Computed values

Q: What does r2SCAN+rVV10 shifted to the HSE06 gap give for orthorhombic Ca5In2Sb6 in Pbam?
A: The n(0) is 3.54, the ion-clamped dielectric constant is 12.6, the 589 nm refractive index is 4.22, the optical anisotropy Δn in the long-wavelength limit is 0.390, the optical anisotropy Δn (589 nm) is 0.216 and the direct absorption edge (α = 1 μm⁻¹) is 1.05 eV.

Task: estimate the r2SCAN result for Na3CmF8 in I4/mmm.
Answer: interband imaginary permittivity ε″ at 3 eV 1.3 and interband imaginary permittivity ε″ at 5 eV 0.68

Q: What does r2SCAN give for tetragonal SrScSn in P4/nmm?
A: The worst-axis ρ0λ is 431 ×10⁻¹⁶ Ω m² and the degree of transport spin polarisation is 100 %.

Task: estimate the r2SCAN result for Zr6IrCu5 in Cmmm.
Answer: V/N 17.4 Å3/atom

Task: estimate the r2SCAN+U result for AgMnF4 in P21/c.
Answer: mh* at 13° from [101] 3.3 m_e, mh* (∥ b) 4.2 m_e and mh* at 10° from [10−1] 7.7 m_e

Q: What does r2SCAN give for rhombohedral Sc4Ni2PdCu in R-3m?
A: The elastic constant C11 is 171 GPa, the elastic constant C12 is 82.4 GPa, the elastic constant C13 is 80.9 GPa, the elastic constant C33 is 174 GPa, the elastic constant C44 is 45.4 GPa and the elastic constant C14 is -0.6 GPa.

Q: What does r2SCAN+rVV10 give for tetragonal Fr2TeBr4Cl2 in I4/mmm?
A: The mean atoms-in-molecules (AIM) charge on Fr is 0.87 e, the mean atoms-in-molecules (AIM) charge on Te is 1.55 e, the mean atoms-in-molecules (AIM) charge on Br is -0.52 e and the mean atoms-in-molecules (AIM) charge on Cl is -0.61 e.

Task: estimate the r2SCAN result for hexagonal ThNi2Al3 in P6/mmm.
Answer: thorium 6d occupation number per atom 3.0, Th 6d-band center vs. EF (occupied states) -2.47 eV, thorium 5f occupation number per atom 0.5, Th 5f-band center vs. EF (occupied states) -1.68 eV, nickel 3d occupation number per atom 8.9 and Ni 3d-band center vs. EF (occupied states) -1.97 eV

Q: What does r2SCAN give for monoclinic Sr2RhIrO6 in C2/m?
A: The Fermi-level density of states is 0.21 per eV per atom.

Task: estimate the r2SCAN result for ZnAlF6 in R-3.
Answer: mean atoms-in-molecules (AIM) charge on Zn 1.73 e, mean atoms-in-molecules (AIM) charge on Al 2.64 e and mean atoms-in-molecules (AIM) charge on F -0.73 e

Task: estimate the r2SCAN+rVV10 result for monoclinic Au2Bi3 in C2/c.
Answer: gold 5d density of states at the Fermi energy per eV per gold atom 0.098, bismuth 6s density of states at the Fermi energy per eV per bismuth atom 0.029 and bismuth 6p density of states at the Fermi energy per eV per bismuth atom 0.55

Task: estimate the r2SCAN result for tetragonal Cu2MgGaS4 in I-42m.
Answer: interband imaginary permittivity ε″ at 0.5 eV 12, interband imaginary permittivity ε″ at 0.75 eV 4.7, interband imaginary permittivity ε″ at 1 eV 1.0, interband imaginary permittivity ε″ at 1.25 eV 0.49, interband imaginary permittivity ε″ at 1.5 eV 0.56 and interband imaginary permittivity ε″ at 2 eV 1.0

Q: What does r2SCAN give for orthorhombic Pd2Au3 in Cmcm?
A: The palladium 4d occupation number per atom is 9.4, the Pd 4d-band center vs. EF (occupied states) is -2.05 eV, the gold 5d occupation number per atom is 9.7 and the Au 5d-band center vs. EF (occupied states) is -3.97 eV.

Task: estimate the r2SCAN result for low-temperature orthorhombic lanthanum copper oxide.
Answer: lanthanum 5d occupation number per atom 1.2, lanthanum 5d band centre (filled states only, valence band top at zero) -3.46 eV, lanthanum 4f occupation number per atom 0.2, lanthanum 4f band centre (filled states only, valence band top at zero) -2.56 eV, copper 3d occupation number per atom 9.2 and copper 3d band centre (filled states only, valence band top at zero) -2.49 eV

Task: estimate the r2SCAN result for monoclinic LuRhF7 in P21.
Answer: average on-site plus induced spin moment μs per Rh 1 Bohr magnetons

Task: estimate the r2SCAN result for YCrB4-type YbAlB4.
Answer: reflectivity (450 nm) 38 %, reflectivity (550 nm) 45 %, reflectivity (633 nm) 49 % and reflectivity (650 nm) 50 %